Calculated properties

Formula	Case	Functional	Remark	Result
a-SiO2 slab with 4.1 surface OH per nm²	reaction O-H* + Ta(NtBu)(NMe2)3 → O-Ta(NHtBu)(NMe2)3* (Ta(NtBu)(NMe2)3 = (tert-butylimido)tris(dimethylamido)tantalum) at a full inhibitor layer of (dimethylamino)trimethylsilane (bound by SiMe3(NMe2) + H* → SiC3H9* + C2H7N; 2.8 per nm²), 1.45 nm² cell, gas at 10 Pa	transition-state theory on HSE06-D3(BJ)//r²SCAN+rVV10	not checked against measurements; one patch of a glass that a learned potential made; the slab has a lower form; with estimated vibrations	log10 of the first-order rate constant for reaction of the adsorbed species, in s⁻¹, at 250 °C -13.7
monoclinic HfO2(001) after amination to coverages of 3.8 nm⁻² bridging NH2 and 3.8 nm⁻² bridging OH	reaction O-H* + Hf(NMe2)4 → O-Hf(NMe2)3* + HNMe2 (Hf(NMe2)4 = tetrakis(dimethylamido)hafnium), 1.06 nm² cell	r²SCAN+rVV10	not checked against measurements; the slab has a lower form	energy of the adsorbed products relative to the separated reactants -1.47 eV; reaction energy including product desorption, relative to the separated reactants -1.20 eV; reaction energy from the separated reactants to the separated products, with the surface annealed -2.01 eV; desorption energy of the gaseous by-product 0.28 eV
clean (0001) surface of ruthenium	reaction [C6H6N]* + Hf(MeCp)2Me2 → Me* + [C6H6N]Hf(MeCp)2Me* (Hf(MeCp)2Me2 = dimethylbis(methylcyclopentadienyl)hafnium) at a full inhibitor layer of aniline (bound by aniline → C6H6N* + ½ H2; 1.9 per nm²), less one molecule per cell,, 1.57 nm² cell, gas at 10 Pa	transition-state theory on r²SCAN+rVV10	not checked against measurements; from a constrained structure, not a true saddle; the product can fall back, so it assumes a further step that takes 1 s; the true top may be higher; with estimated vibrations	log10 of the net rate per site in s⁻¹ at 150 °C, ignoring competing reactions -5.7; log10 of the net rate per site in s⁻¹ at 250 °C, ignoring competing reactions -4.4; log10 of the net rate per site in s⁻¹ at 350 °C, ignoring competing reactions -3.5
bare TiN(100) surface	tricarbonyl(trimethylenemethane)ruthenium adsorbed on a full inhibitor layer of 1-octanethiol (bound by OctSH → C8H17S* + ½ H2; 5.6 per nm²), less one molecule per cell,, 1.78 nm² cell	transition-state theory on optB88-vdW//r²SCAN+rVV10	not checked against measurements; its electronic state is in doubt; the reference layer relaxed to a lower form; with estimated vibrations	base-10 logarithm of the rate constant for desorption of the intact molecule in s⁻¹ at 150 °C 11.4; base-10 logarithm of the rate constant for desorption of the intact molecule in s⁻¹ at 250 °C 12.6
clean (111) surface of copper	reaction AlHMe2 → AlMe2* + H* (AlHMe2 = hydridodimethylaluminium) at a full inhibitor layer of aniline (bound by aniline → C6H6N* + ½ H2; 5.4 per nm²), 1.48 nm² cell, gas at 10 Pa	transition-state theory on r²SCAN+rVV10	not checked against measurements; a lower path may exist; an inhibitor lifts off the surface, over an unknown barrier; from a constrained structure, not a true saddle; includes a rearrangement of the surface; the inhibitors move aside, over an unknown barrier; the top may be a constrained point on the way into the layer; with estimated vibrations	Arrhenius parameter Ea for the rate constant from the adsorbed state at 250 °C 0.71 eV; log10 of the pre-exponential factor for the reaction from the adsorbed state in s⁻¹ at 250 °C 13.0; log10 of the first-order rate constant for reaction of the adsorbed species, in s⁻¹, at 250 °C 6.2; base-10 logarithm of the reactive sticking coefficient, 250 °C -6.6
clean (110) surface of tungsten	(cyclopentadienyl)tris(dimethylamido)hafnium adsorbed on a full inhibitor layer of hexanethiol (bound by HexSH → C6H13S* + ½ H2; 6.1 per nm²), 1.48 nm² cell	transition-state theory on optB88-vdW//r²SCAN+rVV10	not checked against measurements; with estimated vibrations	base-10 logarithm of the rate constant for desorption of the intact molecule in s⁻¹ at 150 °C 11.3; base-10 logarithm of the rate constant for desorption of the intact molecule in s⁻¹ at 250 °C 12.8